DFT results

Crystal	Symmetry	System	observed	Theory	Remark	Result
HfZrOs2Ir2Al2	P-4m2	(113) surface	-	r2SCAN	-	surface energy σ 2.74 J/m²
Ca5Ga12(OH)8S12Cl2	P-3m1	(0001) surface	-	r2SCAN+rVV10	-	ionisation energy I at the semilocal level 8.70 eV; semi-local DFT electron affinity (EA) 8.10 eV
Sb3AsTe6	P21/m	-	-	G₀W₀@r2SCAN (with r2SCAN's spin-orbit coupling added)	-	calculated lowest direct G₀W₀ quasiparticle gap including SOC 0.35 eV; calculated difference between the direct and fundamental band gaps (G0W0+SOC) 0.07 eV
KNaTa2O6	R3m	-	-	the study of doping limits (r2SCAN, against HSE06's band edges)	-	p-type pinning energy relative to the VBM 1.05 eV; CBM energy minus n-type Fermi-level pinning energy -0.75 eV
CdAl2P4H4	I-4	carriers: holes	-	HSE06 with spin-orbit coupling where it matters, at 300 K	-	hole density-of-states effective mass (HSE06) 1.35 m_0
Mn2Sb	F-43m	-	Mn2Sb (Cu2Sb type): ordered moment 3.87 μB (for Mn, Mn II site, antiparallel to Mn I, neutron diffraction); Mn2Sb (P4/nmm): saturation magnetisation 0.29 T (293 K)	r2SCAN	-	site magnetic moment (max.) 4.09 μB; magnetic polarization J 0.19 T; spin polarization ratio at the Fermi energy (absolute value) 75 %
Hf7TeO16	P21	face: (1 1 -4)	-	a learned potential, on slabs that it relaxed and DFT didn't	-	average surface energy of the equilibrium crystal shape from slabs relaxed with a machine-learned potential rather than DFT 0.90 J/m²; area fraction of the dominant facet family in the Wulff shape (MLIP-relaxed slabs, no DFT relaxation) 54 %; flatness of the equilibrium crystal shape from slabs relaxed with a machine-learning potential rather than DFT 2.92; elongation of the Wulff construction from slabs optimized with a machine learning interatomic potential but not with DFT 1.07; equilibrium morphology sphericity (slabs optimised by ML potential, not by DFT) 0.73; {11−4} Wulff area fraction, from slabs optimized with a machine-learned interatomic potential rather than DFT 31 %
Ir4Cu2Ga9	P31m	(21-30) surface	-	r2SCAN	-	surface energy σ 1.27 J/m²
Sn2O3	R-3	-	-	HSE06	-	calculated smallest direct gap 3.53 eV; calculated SOC-corrected band gap 3.52 eV; crystal density 5.04 g cm⁻³; decomposition energy (negative if stable) 47 meV/atom
Ni9Zn2Ga4Al3	P31m	slab: large	-	r2SCAN	-	adsorption energy E_ads of H at the r2SCAN level -0.52 eV; r²SCAN adsorption energy of CH3 0.65 eV; r2SCAN adsorption energy of H relative to that of CH3 -1.17 eV
Ta4Ni2Pt3	I4/mmm	-	-	r2SCAN	-	compression modulus 246 GPa
Ag6Re2O8TeSe	P21	-	-	r2SCAN	no self-trapped carrier was found	self-trapping energy E_ST for electrons 0.00 eV